First-principles data

compound; space group; system; theory; remark; result
cubic In₂Ni₆N; Fm3̄m; -; DFT-r2SCAN; -; "density ρ 9.231 g cm⁻³; nearest-neighbor distance averaged over all atoms 2.067 angstrom; lattice constant a 7.540 angstrom; average first-shell bond length around the Ni site 1.897 angstrom"
tetragonal TaScSr₂O₆; P4/mmm; keeping the Ba₂ScTaO₆ lattice; HSE06+BSE; -; index of refraction at 589 nm (excitons included) 2.240
monoclinic ordered Y₂Se₁.₅S₀.₅Te; C2; -; DFT-HSE06; -; "maximum zone-centre vibrational frequency of the computational cell 264.0 1/cm; alloy formation enthalpy from the Immm parent compounds Y₂Se₂Te and Y₂S₂Te 4.195 meV per atom"
orthorhombic Pd₂YLa; Amm2; -; DFT-r2SCAN; -; ρ(300 K) 22.7 micro-ohm cm
rhombohedral BeCd₃S₃Te; R3m; -; LC-ωPBE; -; "elastic stiffness c33 120.5 GPa; elastic stiffness c44 23.30 GPa; ν (Hill average) 0.334; polycrystalline longitudinal sound velocity 4.526 km/s; polycrystalline shear wave velocity 2.259 km/s; θ_D^el 263.5 K"
orthorhombic ordered In₀.₂₅Al₀.₇₅P₀.₇₅Sb₀.₂₅; Amm2; -; DFT-PBEsol; -; enthalpy of formation -0.30 eV/atom
tetragonal ordered Mg₀.₅Zn₀.₅BeSe₂; I4̄; -; DFT-r2SCAN; -; "⟨ε_∞⟩ 5.458; long-wavelength index of refraction (isotropic average) 2.336; signed birefringence (n_ε − n_ω) -0.031"
B2Al4P5As; P3m1; -; SevenNet-0 (machine-learned potential); -; V/N 18.0 A^3/atom
LuInOSe2; P4/nmm; -; MACE-MPA-0 (machine-learned potential); -; V/N 21.3 A^3/atom
BaIrSnO6; P312; -; HSEsol; not the ground state; calculated bandgap energy 1.18 eV
RbNaMgO2; C2/c; -1.5% biaxial strain in the (001) plane; AM05; -; V/N 16.1 A^3/atom
tetragonal Sn₂NiCu₅; I4/mmm; -; DFT-HSE06; -; calculated bandgap energy 0.00 eV